Computed values

At the RPBE//rev-vdW-DF2 level, the reaction Al(dmap)(CH3)2* → Al(dmap)(CH3)* + CH3* on Al/Cu-terminated θ-CuAl2(101) (dmap: 1-dimethylamino-2-propoxide) (remark: the surface itself rearranges) shows a barrier height from the adsorbed reactant to the transition state of 0.66 eV and a transition-state level on the energy profile, with the gas-phase reactant as zero of 0.47 eV.
According to PBEsol on rescaled r2SCAN geometries, an extra C atom in amorphous Ir45Ta55 (in one cell, at the most stable site, with nearby atoms Ta 2.09, Ta 2.11, Ta 2.16, Ta 2.20, Ta 2.27, Ta 2.34 Å away, without zero-point energy) (remark: not checked against measurements; a learned potential made the glass) has an E_sol per atom at the most stable site, diamond reference of -0.86 eV.
At the r2SCAN on HSE06 geometries level, vanadium at an interstitial site in zinc-blende SiGe (an ordered alloy, charge +1, spin 2, about Td symmetry, nucleus: Si with 4 Ge at 2.40 Å, 6.06 Å from the atom with the most spin, mean of 12 alike) (remark: the ground state is unsure; a mean over unlike nuclei or directions) shows a Voronoi spin population of the atom of 0.009 electrons.
At the HISS level, a Ga–vacancy defect pair (Ga(Al)–V(Al)) in AlN (aluminium nitride) (total magnetic moment 2 μB for q = +1 and 3 μB for q = 0) (remark: may be a broken-symmetry spin state) shows a mass-weighted atomic displacement between the relaxed +1 and 0 charge states of 1.07 amu^½ Å and a maximum atomic displacement between charge states +1 and 0 of 0.10 Å.
At the binary-encounter-Bethe (BEB) theory on G0W0 levels//ωB97X-D3(BJ) level, gaseous ZnEt2(AsH3) (name: (arsine)diethylzinc) (remark: this method missed its lab check) shows a maximum total electron-impact ionization cross section of 21.1 Å².
According to DD-PBE0 on HSE06 geometries, Al replacing Y in cubic yttrium sesquioxide [#206] (Q = +2, S = 1, Y site, CN 6, avg. d(Y–O) = 2.28 Å, ~C2) has a combined contribution of all aluminum atoms to the net spin magnetisation of -0.01 electrons, a combined contribution of all oxygen atoms to the net spin magnetisation of 2.07 electrons and a combined contribution of all yttrium atoms to the net spin magnetisation of -0.06 electrons.
According to ωB97M-V//r2SCAN+rVV10, the reaction Ga(C2H5)2* → GaC2H5* + H* + C2H4(g) (β-hydride elimination; the group's β H atom goes to a surface Al atom that is three or more bonds from its site) at two bonded surface atoms (Al-H and As-Ga(C2H5)2) on otherwise clean (110)-oriented AlAs surface (periodic surface cell, 1.36 nm²) (remark: not checked against measurements) has an energy barrier of 1.54 eV, a reverse activation energy from the adsorbed products of 0.74 eV and an overall kinetic barrier for reaction and desorption (largest cumulative climb between any state and a later one) of 1.54 eV.
At the PBEsol on r2SCAN geometries level, Os on Si's site in WSi2 [I4/mmm] (remark: not checked against measurements; may not be converged with the cell's size) shows a dissolution energy of Os with elemental bulk Os and Si as reference states of 3.87 eV.
At the DFT (r2SCAN) level, an O atom (bonded to 1 Ga and 2 Zn; to 2 Ga and 2 Zn without the defect; 2.16 Å from the defect) at an O vacancy holding one H (charge +1; as H on metal; the missing O was bonded to 2 Ga and 2 Zn; nearest metals Ga at 2.2 Å, Zn at 2.4 Å, Ga at 2.4 Å, Zn at 2.6 Å and Ga at 3.5 Å) in a-GaZnO (Ga:Zn = 2:1) (remark: such values missed their lab check; a learned potential made the glass) shows a C_Q (e²qQ/h) of ¹⁷O of -4.32 MHz and an EFG asymmetry parameter η of 0.85.
According to LAK on r2SCAN geometries, monoclinic β-Ga2O3 (C2/m) with 8.33% of the Ga atoms replaced by Mn (3.2×10²¹ cm⁻³) (neutral dopant in a periodic supercell, site coordinated by 6 O, undoped r2SCAN lattice parameters, Cs site symmetry, without SOC) (remark: not checked against measurements; another form is close in energy, and other methods may prefer it) has a net magnetisation per impurity atom of 4 μB, a site-projected magnetic moment of Mn of 3.70 μB and a magnetic moment on the atoms neighboring Mn of 0.12 μB.
At the hybrid DFT (HSE06) level, interstitial K in Ta3N5 [Cmcm] shows a shortest K–N bond length, q = +1 of 2.51 Å.
According to B2GP-PLYP-D3(BJ)//ωB97X-D3(BJ), the gas-phase ion-pair formation e⁻ + Ti(NMe2)2(OH)2 → Ti(NMe2)(OH)2⁻ + NMe2⁺ (rearranged) + e⁻ (remark: not checked against measurements; a ground state's spin is unsure) has a thermochemical threshold at 0 K of 8.91 eV.
According to LAK on r2SCAN geometries, an O atom (bonded to 2 In and 1 Zn at 1.91 to 2.11 Å) in amorphous In-Ga-Zn oxide (In:Ga:Zn = 10:1:1) (defect-free, quenched sample 5) (remark: such values missed their lab check; a learned potential made the glass) has a C_Q (e²qQ/h) of ¹⁷O of 3.90 MHz.
At the HSE06 on r2SCAN+rVV10 geometries level, polar orthorhombic (Pca21) Hf0.5Zr0.5O2 with uncompensated vacancies on 1.56% of the O sites ((111) film at +2% biaxial strain, one quasi-random Hf16Zr16O63 cell, uniform polarization reversal with oxygen crossing the cation planes, through Pbcm) shows a calculated band gap (at the transition state) of 2.7 eV.
According to HSE06 ΔSCF on r2SCAN geometries, Be at an interstitial site in GaN (gallium mononitride) (charge +2, atom: Ga with 4 N at 1.87 to 2.03 Å and 1 Be at 2.26 Å, 2.3 Å from the defect) (remark: such values missed their lab check, which had only other elements) has a Ga 2p core-level shift (CLS) referenced to the ideal bulk crystal of 1.31 eV.
At the DD-PBE0 on HSE06 geometries level, Hf on Al's site next to La on Al's site in alpha-Al2O3 [R-3c] (charge +2, spin 1/2, about C1 symmetry, nucleus: O with 3 Al at 1.87 to 1.94 Å, 1 O at 2.08 Å and 1 La at 2.21 Å, 2.08 Å from the atom with the most spin) shows an a_iso(¹⁷O) of -83.4 MHz, a uniaxial hyperfine constant b of the oxygen-17 nucleus (A∥ = a + 2b) of -63.3 MHz, an e²qQ/h for ¹⁷O of -5.61 MHz and a Voronoi spin population of the atom of 0.365 electrons.